Simulation summary

Au4W (R-3m, rhombohedral) by PET-OMat-S (machine-learned potential) → lowest zone-centre optic mode frequency (negative when imaginary) 29.67 cm^-1
WC2 (R-3m) by optB86b-vdW → near-Fermi-level density of states (DOS, window half-width ≈ 0.2 eV) 0.271 states/eV per atom, ⟨vF⟩ 9.197 10⁵ m/s